[HISS] interstitial O in a-InGaZnO4 at a reduced density of 5.24 g/cm³, at a site where it rests at charge 0 as a peroxide ion, with O bonded to Ga at 1.91 Å, Ga at 1.95 Å, and O bonded to In at 2.17 Å (remark: a learned potential made the glass; not checked against measurements, and a related check on crystals missed; a single hole may be bound too weakly; one site in one model; a lower form of another sort isn't counted): (1-/0) thermodynamic transition level below the conduction band edge = 1.05 eV, (2-/1-) thermodynamic transition level below the conduction band edge = 1.60 eV, (1-/0) thermodynamic transition level above the valence band edge = 2.43 eV, (2-/1-) thermodynamic transition level above the valence band edge = 1.87 eV
[HSE06 (relaxed in HSE06)] H interstitial in 10:1:1 (In:Ga:Zn) amorphous In-Ga-Zn oxide, mean over samples (remark: a learned potential made the glass; not checked against measurements; the RPA puts such levels lower in energy): E_c − E(+1/-1) between the ground-state sites of the two charge states (q = -1: hydride only) = -1.23 eV
[r²SCAN+rVV10 + spin-orbit coupling] single-layer h-BN (no substrate) with O_B next to V_N (remark: the same atoms are lower as another defect; the conduction band edge is a weakly bound state; such values missed their lab check): (0/1+) thermodynamic transition level below the conduction band edge = 5.46 eV, (1-/0) thermodynamic transition level below the conduction band edge = 0.90 eV
[HSE06] O vacancy with two H inside, in amorphous InGaZnO (cation ratio In:Ga:Zn = 4:2:3), mean over sites (remark: a learned potential made the glass; not checked against measurements; the RPA puts such levels lower in energy): (0/2+) thermodynamic transition level below the conduction band edge = -0.80 eV, thermodynamic transition level ε(+2/0) measured downwards from the CBM, after any downhill hop in each charge state = -0.75 eV
[DD-PBE0] substitutional F on the O site in amorphous In-Ga-O (In:Ga = 2:1), at an O site originally bonded to Ga at 1.92 Å, Ga at 1.93 Å, In at 2.12 Å, In at 2.17 Å (remark: a learned potential made the glass; not checked against measurements; one site in one model): (1-/1+) thermodynamic transition level below the conduction band edge = -1.15 eV
[HISS] oxygen vacancy (V_O) in amorphous indium zinc oxide with In:Zn = 5:1, 174-atom sample no. 5 (remark: a learned potential made the glass; not checked against measurements; corrected for the glass's own relaxation): energy of the conduction band minimum relative to the (+2/0) transition level, between each charge state's most favourable site = -0.43 eV
[r²SCAN] interstitial H in amorphous In-Ga oxide (In:Ga = 1:1), mean over sites (remark: a learned potential made the glass; not checked against measurements; the RPA puts such levels lower in energy): (+1/-1) transition level below the conduction band minimum (only hydride configurations counted for charge -1) = -1.10 eV
[r²SCAN] interstitial O in amorphous In-Ga-Zn oxide (In:Ga:Zn = 2:1:1), at a site where it rests at charge 0 as a peroxide ion, with O bonded to Ga at 2.05 Å, In at 2.49 Å, In at 2.60 Å, and O bonded to In at 2.15 Å, In at 2.21 Å (remark: a learned potential made the glass; not checked against measurements, and a related check on crystals missed; the RPA puts such levels lower in energy; one site in one model; includes a lasting rearrangement of the glass): (2-/0) thermodynamic transition level below the conduction band edge = 0.65 eV